DFT results

PrAu2Al3 in P6/mmm, No. 191 by r2SCAN -> density 8.81 g/cm³, energy above competing phases 44 meV/atom, states at Fermi level 0.27 per eV per atom
LiAlSiS4 in P-42c, No. 112 by r2SCAN -> reflectance at 58.4 nm by TDDFT 5.4 %, reflectance at 30.4 nm by TDDFT 0.13 %, depth of absorption at 58.4 nm by TDDFT 26.3 nm, depth of absorption at 30.4 nm by TDDFT 455.9 nm
nickel tellurite in Pnma, No. 62, temperature: 300 by Boltzmann equation in the hybrid HSE06 -> mean width of the phonons, as a share of their frequency, in HSE06 at 300 K 2.8 %, share of the lattice thermal conductivity that is tunnelling between modes in HSE06 at 300 K 9.00 %
LaBiHf2O7 in P4_3, No. 78, temperature: 300 by r2SCAN -> lattice thermal conductivity in its best direction at 300 K by the Boltzmann equation in r2SCAN 1.11 W/(m K), mean lattice thermal conductivity with one isotope of each element at 300 K by the Boltzmann equation in r2SCAN 1.03 W/(m K), share of the heat-carrying phonons' scattering that is by four-phonon collisions at 300 K by the Boltzmann equation in r2SCAN 15.1 %, free path beyond which half of the heat is carried at 300 K by the Boltzmann equation in r2SCAN 2.7 nm, lattice thermal conductivity along a at 300 K by the Boltzmann equation in r2SCAN 0.98 W/(m K), lattice thermal conductivity along b at 300 K by the Boltzmann equation in r2SCAN 0.98 W/(m K)
Ca2GeS4 in Pnma, No. 62 by r²SCAN+rVV10, averaged at 300 K -> mean hole mass 1.99 mₑ
Y3InTe6 in R3, No. 146 by r2SCAN -> density 5.41 g/cm³, energy above competing phases 92 meV/atom, cohesive energy 4.13 eV/atom
V3CrCoB4 in Cm, No. 8 by r2SCAN -> volume 8.9 Å³ per atom
HgZn2Be7Te10(301) slab in C2, No. 5 by r²SCAN+rVV10 -> surface energy 0.49 J/m²
Li3Mn3Sn2(221) slab in Pn-3m, No. 224 by r2SCAN -> surface energy 0.90 J/m²
Mn3Al5(116) slab in I4/mmm, No. 139 by r2SCAN -> surface energy 1.49 J/m²
Zn16Zr15TiN32 in Pm, No. 6 by r2SCAN (remark: without LO-TO splitting) -> highest zone-center phonon frequency 750 cm⁻¹
DyScSe3 in Pnma by HSE06 (remark: 4f levels left out) -> theoretical least direct gap 2.35 eV
K2YO2(01-11) slab in P-3m1, No. 164 by r2SCAN -> work function 2.20 eV
KSc2ZrO2N2 in R-3m by r²SCAN+rVV10 -> shear modulus 105 GPa, Young's modulus 257 GPa
OsGe2 in C2/m by r2SCAN -> density 11.83 g/cm³, energy above competing phases -11 meV/atom, cohesive energy 5.35 eV/atom, states at Fermi level 0.091 per eV per atom [experiment: density = 11.1 g/cm³ (monoclinic, pycnometric)]
PbFCl-type terbium oxychloride by Boltzmann equation in r²SCAN -> share of the lattice thermal conductivity that is tunnelling between modes in r2SCAN at 300 K 3.00 %, ratio of the best direction's lattice thermal conductivity to the worst's at 300 K by the Boltzmann equation in r2SCAN 4.85, lattice thermal conductivity in its worst direction at 300 K by the Boltzmann equation in r2SCAN 1.57 W/(m K), mean width of the phonons, as a share of their frequency, in r2SCAN at 300 K 2.2 %, mean lattice thermal conductivity at 300 K by the Boltzmann equation in r2SCAN 5.61 W/(m K)
CdPdO3 in R-3, No. 148 by r²SCAN+rVV10 -> volume 12.1 Å³ per atom
Zn2TeSe in P-4m2, No. 115, temperature: 300 by r²SCAN+rVV10 -> lattice thermal conductivity along c at 300 K by the Boltzmann equation in r2SCAN 12.57 W/(m K)
BaMg4SnSb2 in R-3m, (0001) surface by r2SCAN -> surface energy 0.55 J/m²
Hf4ZrAl3C7 in P3m1, No. 156 by r2SCAN -> shear modulus 170 GPa, Young's modulus 405 GPa
Na3AgGaVO4 in R3m, No. 160 by r2SCAN -> volume 12.2 Å³ per atom
Tl2In in P6_3/mmc, No. 194 by optB86b-vdW -> volume 28.8 Å³ per atom
Ta2Se in C2/m, No. 12 by r2SCAN -> formation energy -0.37 eV per atom
Si3As4O12(001) slab in C2, No. 5 by r2SCAN -> surface energy 0.21 J/m²